When VFe2Pt3 in P4/mmm is calculated with r2SCAN, the D(E) averaged from about 0.2 eV below to about 0.2 eV above E_F is 0.646 states/eV per atom, the spin polarization near E_F is -13.60 % and the maximum local spin moment is 3.262 μB.
We ran optPBE-vdW on La3Ag3Ga6Al2In in No. 22 and found that its D(E) averaged from about 0.4 eV below to about 0.4 eV above E_F is 0.311 states/eV per atom and its mixing energy relative to LaAgGa2Al and LaAgGa2In in the I-4m2 structure is -0.091 meV per atom.
We ran PBEsol on Mo substituting for Cd in wurtzite CdSe in P63mc (1 in 18) (remark: doubtful: the moment doesn't fit the electron count, so bands are partly filled on this k-mesh) and found that its calculated largest energy gap near the Fermi level is 0.780 eV and its calculated ε(lowest unoccupied) − ε(highest occupied) is 0.000 eV. Experimentally, undoped CdSe (hexagonal, P63mc) has a band gap of 1.74 eV.
We ran PBEsol on the (110) surface of RuNi3Al4 in P4/mmm (8.3 Å film) and found that its D(E) averaged from about 0.2 eV below to about 0.2 eV above E_F is 0.546 states/eV per atom.
When the I_Se defect (site 6 of 6) in TiSnTaSe6 in No. 156 (1/24 substitution) is calculated with r2SCAN, the D(E) averaged from about 0.4 eV below to about 0.4 eV above E_F is 0.303 states/eV per atom.
We ran r²SCAN+rVV10 on the V_Se[0] defect (site 5 of 8) in Nb2WMoSe8 in No. 1 (vs. pure elements, 24 atoms/cell) and found that its formation enthalpy is 2.80 eV.
When a neutral Se-on-Pb antisite (next to 4 Se and 1 Te) in Pb2Cd6Se5Te3 in P1 (32-atom cell, from the pure elements) is calculated with GAM (remark: doubtful: it includes the strain energy of another functional's geometry), the formation enthalpy is 1.11 eV.
When the V_Cd[0] defect (site 6 of 6) in Cd3SSe2 in No. 156 (vs. pure elements, 36 atoms/cell) is calculated with PBEsol, the formation enthalpy is 3.27 eV.
We ran HSE06 on the Pt_Cu defect (site 2 of 4) in Pd2AuCu9 in No. 123 (1/36 substitution) (remark: doubtful: it includes the strain energy of another functional's geometry) and found that its ΔE_sub is -0.10 eV.
We ran PBEsol on a slab cut parallel to the (101) plane of V6Ga2C (ca. 9 Å thick, in the ordered crystal's own setting, outermost V sites occupied by Ta) and found that its average nearest-neighbor distance is 2.147 angstrom, its thickness t measured between outermost atomic centres is 7.643 angstrom and its substituent–host nearest-neighbor distance in the film is 2.007 angstrom.
We ran MACE-MPA-0 (machine-learned potential) on NbMoAs4 in P2/m and found that its heat of formation is -0.41 eV/atom.
When a freestanding sheet of VSn3SSe7 in No. 6 (1 ML) is calculated with HSE06+D3(BJ), the maximum local spin moment is 1.493 μB.
We ran r²SCAN+D3(BJ)-ATM on the MgLa2Zn(110) surface in No. 225 (5.4 Å thick film) and found that its workfunction is 3.08 eV.
When the Bi_Si defect (site 1 of 3) in Co6HfZr2Si6 in No. 139 (16.7% Bi-doped) is calculated with AM05, the D(E) averaged from about 0.4 eV below to about 0.4 eV above E_F is 0.705 states/eV per atom.
We ran HSE06 on the V_Al[0] defect (14-fold site) in RuNi4Al5 in No. 83 (vs. pure elements, 30 atoms/cell) (remark: doubtful: it includes the strain energy of another functional's geometry) and found that its formation enthalpy is 3.19 eV.
When the wolframite-type scandium niobate(010) surface (5.7 Å thick film) is calculated with PBEsol, the ionization potential (IP) is 7.42 eV.
When the Fe_Cr defect in TiCr in No. 194 (1/18 substitution) is calculated with r2SCAN, the D(E) averaged from about 0.4 eV below to about 0.4 eV above E_F is 1.159 states/eV per atom.
When SnGeO3 in P21/c is calculated with rVV10, the heat of formation is -1.57 eV/atom.
We ran HSE06 on the CoCu6Al(11-20) surface in No. 166 (4.0 Å thick film) and found that its calculated band gap is 0.00 eV.
When the Ge_Al defect in CdAl2Te4 in No. 111 (1/8 substitution) is calculated with r2SCAN (remark: doubtful: the moment doesn't fit the electron count, so bands are partly filled on this k-mesh), the calculated largest energy gap near the Fermi level is 0.930 eV and the calculated ε(lowest unoccupied) − ε(highest occupied) is 0.000 eV.
We ran PET-MAD-S 1.6 (machine-learned potential) on LiSnS2 in No. 166 and found that its V/N is 19.5 A^3/atom.
We ran PBEsol on a neutral Ru-on-Pt antisite (4-fold site) in Zr2RuPt3Si4 in P-4m2 (30-atom cell) and found that its D(E) averaged from about 0.4 eV below to about 0.4 eV above E_F is 0.486 states/eV per atom.
When Nb4CoAs in P4/mcc is calculated with SevenNet-l3i5 (machine-learned potential), the lowest ω_opt(Γ) (< 0 if imaginary) is 61.63 cm^-1.
We ran LDA on scandium monoselenide in No. 194 and found that its D(E) averaged from about 0.4 eV below to about 0.4 eV above E_F is 0.697 states/eV per atom.
When the S_i[0] defect in HgZn2SSe2 in No. 119 (periodic cell with 30 atoms) is calculated with PBEsol, the calculated largest energy gap near the Fermi level is 0.626 eV and the calculated ε(lowest unoccupied) − ε(highest occupied) is 0.626 eV.
When the V_In[0] defect in Ti9ZnIn2 in No. 123 (periodic cell with 24 atoms) is calculated with r2SCAN, the D(E) averaged from about 0.4 eV below to about 0.4 eV above E_F is 1.320 states/eV per atom.
We ran MVS on a slab cut parallel to the (100) plane of La3B2N4 (approximately 7 Å thick) and found that its workfunction is 2.82 eV.
When the (100) surface of LaCu2GaSn in P4/nmm (8.7 Å film) is calculated with r2SCAN, the D(E) averaged from about 0.2 eV below to about 0.2 eV above E_F is 0.661 states/eV per atom.
When Nb2MoGe2 in No. 127 is calculated with PBEsol, the V/N is 15.9 A^3/atom.
When Cu2HgSnS2Se2 in No. 5 is calculated with r²SCANh, the calculated largest energy gap near the Fermi level is 0.391 eV and the calculated ε(lowest unoccupied) − ε(highest occupied) is 0.391 eV.
We ran r²SCAN+D3(BJ)-ATM on the Mo_Zr defect in zirconium diboride in No. 164 (1/18 substitution) and found that its D(E) averaged from about 0.4 eV below to about 0.4 eV above E_F is 0.147 states/eV per atom.
When K2CdPbO4 in No. 10 is calculated with r2SCAN, the K–neighbour distance averaged over the 6 closest atoms is 2.727 angstrom.